DFT-HSE06 run on InGaZnO4 (space group P2/m), vacancy–nitrogen complex (V(O)–N(O)), cation-ordered phase, lowest-total-energy configuration at each defect charge (remark: the pair may not be bound; the supercell may bias an open shell's anisotropy; not checked against measurements) finished: hydrostatic strain-induced shift in formation energy for charge state q = +2 at ΔV/V = +1.5%, with EF at the valence band maximum = -173 meV, change in defect formation energy at -2% biaxial strain in the (001) plane for charge state +2, with the Fermi level at the VBM = -166 meV, change in defect formation energy at +2% biaxial strain in the (001) plane for charge state +2, with the Fermi level at the VBM = 107 meV, strain-induced shift in formation energy for charge state q = +2 with EF at the valence band maximum, uniaxial stress along [100], ε = -1% = -12 meV, strain-induced shift in formation energy for charge state q = +2 with EF at the valence band maximum, uniaxial stress along [100], ε = +1% = 10 meV